| formula | symmetry | method | density of states within about 0.4 eV of the Fermi level [states/eV per atom] |
|---|---|---|---|
| Cu-In-Sn compound Cu8In3Sn | R3m, No. 160 | LDA | 0.225 |